Simulation summary

| crystal | space group | case | method | remark | result |
|---|---|---|---|---|---|
| Ba3P4 | Cc | neutral Ba vacancy (site 2 of 2), 28-atom cell | PBE | doubtful: the moment doesn't fit the electron count, so bands are partly filled on this k-mesh | net μ_spin per cell 1.466 μ_B; maximum local spin moment 0.076 μ_B |
| KAlF4 (100) surface | I-4m2 | 7.3 Å film | HSE06@PBE | - | calculated band gap 8.58 eV |
| Y3LuO6 | R3 | - | PBEsol | doubtful | directionally averaged hole effective mass (harmonic mean) 2.585 m_0 |
| CoAl | R-3m | Fe substituting for Co, 1 in 16 | optB88-vdW | doubtful: it includes the strain energy of another functional's geometry | ΔE_sub 0.27 eV |
| Ir2PtAl4 | C2/m | - | PBE | doubtful: the cell and its end members may not have kept one structure | mixing energy relative to Ir3Al4 and Pt3Al4 in the C2/m structure -1.918 meV atom⁻¹ |
| Ga2Al3As4Sb | R3m | (11-20) surface, 8.2 Å film | PBEsol | - | electron affinity χ 4.22 eV |
| Hf3P2S3 | P-62m | - | optB88-vdW | - | formation energy per atom -1.32 eV/atom |
| Na2SO4-V (010) surface | - | 9.8 Å film | PBEsol | - | mean nearest-neighbor separation 1.724 Å; slab thickness d between the centres of the outermost atoms 9.191 Å; minimum distance between any two atoms 1.470 Å |